Simulation summary

formula	symmetry	system	theory	remark	result
monoclinic ordered AlP0.8As0.2	Cm, No. 8	-	PBEsol	-	bulk modulus 84 GPa
rhombohedral HfZrTaSe6	R3, No. 146	two-dimensional structure, layer count 1	BEEF-vdW	doubtful: it includes the strain energy of another functional's geometry	formation energy -1.05 eV/atom
trigonal TaSn4Se10	P-3m1, No. 164	chlorine-for-selenium substitution (Cl(Se)) (site 2 of 5), 1/30 substitution	r²SCAN-L	-	density of states within about 0.4 eV of the Fermi level 0.281 states/eV per atom
orthorhombic Ru4Al3Ge3	Cmmm, No. 65	-	PBEsol+DMFT	-	calculated band gap 0.00 eV
triclinic HgTl4S2	P-1, No. 2	(100) facet, 3.9 Å thick film	HISS+SOC	-	calculated band gap 1.85 eV
tetragonal Fe5Pt2PdNi2	P4mm, No. 99	-	EAM (force field)	-	shear modulus (Hill average) 44.01 GPa; Young's modulus (Hill average) 121.7 GPa; elastic constant C11 242.4 GPa; elastic constant C12 121.2 GPa; elastic constant C13 167.8 GPa; elastic constant C33 172.5 GPa
tetragonal WCo8	I4/mmm, No. 139	-	MACE-MPA-0 (machine-learned potential)	-	volume 11.2 Å³/atom
D022 tantalum trialuminide	-	iridium-for-tantalum substitution (Ir(Ta)), 1/9 substitution	MS-PBEl	-	density of states within about 0.4 eV of the Fermi level 0.234 states/eV per atom
rhombohedral KLi6IrO6	R-3m, No. 166	neutral lithium vacancy (V(Li)), 28 atoms/cell	HSE06	-	density of states within about 0.4 eV of the Fermi level 0.057 states/eV per atom; spin polarisation near the Fermi level -98.30 %; net spin moment of the cell 5 μB; largest spin moment on one atom 1.459 μB
tetragonal KLaTi2O6	P4/mmm, No. 123	-	r²SCAN	-	calculated widest gap near the Fermi level 2.273 eV; calculated gap between filled and empty levels 2.273 eV
trigonal Co2AlSi2	P-3m1, No. 164	-	HSE12	-	density of states within about 0.4 eV of the Fermi level 0.221 states/eV per atom
trigonal Cs3RbNa2As2	P3m1, No. 156	(11-20) facet, 5.4 Å thick film	PBEsol	-	electron affinity 1.91 eV
tetragonal Pd5BiSe	P4/mmm, No. 123	lead-for-bismuth substitution (Pb(Bi)), 1/4 substitution	HSE06	doubtful: the average over energy may be far from the value at the Fermi level itself, and can even change the other way	density of states within about 0.4 eV of the Fermi level 0.448 states/eV per atom
orthorhombic Sr3Pd2As3	Cmcm, No. 63	(010) facet, 11.2 Å thick film	MS1	-	work function 3.17 eV
orthorhombic CsUZrTe5	Pmma, No. 51	neutral cesium vacancy (V(Cs)), 32 atoms/cell	r²SCAN	-	density of states within about 0.4 eV of the Fermi level 0.584 states/eV per atom; spin polarisation near the Fermi level 49.81 %; net spin moment of the cell 9.123 μB; largest spin moment on one atom 2.324 μB
Hf2NbGa	-	(110)-oriented film, film thickness ~7 Å	r²SCAN	-	work function 4.47 eV